First-principles data

We ran rev-vdW-DF2 on r2SCAN+rVV10 geometries on single Sr atom on free-standing monolayer 1H-MoSe<sub>2</sub> with a single Mo vacancy (remark: not checked against measurements; leaving the opening costs more) and found that its activation energy for penetration of the sheet from its lowest-energy site is 1.63 eV. We ran RPBE on r2SCAN+rVV10 geometries on an Ru adatom on substrate-free graphene with a 5/7-ring tilt grain boundary of misorientation 21.8° (remark: not checked against measurements) and found that its activation energy for penetration of the sheet from its lowest-energy site is 4.08 eV.